| Crystal | Symmetry | System | Theory | Remark | Result |
|---|---|---|---|---|---|
| Sc2GeS | R-3m | - | r2SCAN meta-GGA | without LO-TO splitting | highest Γ-point phonon frequency 278 cm⁻¹ |
| MnCo2AuN | P4/mmm | lattice fixed to that of MnCo2CuN | DFT (PBEsol) | - | average DOS within approximately ±0.2 eV of the Fermi level 0.927 states/eV per atom; spin polarization near the Fermi level -19.38 %; highest spin moment of any atom 2.315 μ_B |
| Cs3K3BrCl2I3 | Cm | - | EV93 | - | ⟨ε∞⟩ 2.534; isotropically averaged refractive index n(λ → ∞) 1.592 |
| Cu2CoSiS4 | Pc | - | PET-OMat-S (machine-learned potential) | not the ground state | formation energy per atom -0.4 eV per atom |